DFT results

Q: What does DFT (r2SCAN) give for Mn$_{3}$Rh (space group Pm$\bar{3}$m) (+2.25% biaxial strain in the (001) plane, other dimensions held) (remark: doubtful: the cells may be in different spin or electronic states, so their differences needn't come from the stated change; without LO-TO splitting)?
A: The top optical phonon is 368 cm-1.

Q: What does DFT (PBEsol) give for BaB$_{2}$GeO$_{6}$ (space group R$\bar{3}$) (-0.75% uniaxial strain along [0001]) (remark: without LO-TO splitting)?
A: The top optical phonon is 1223 cm-1.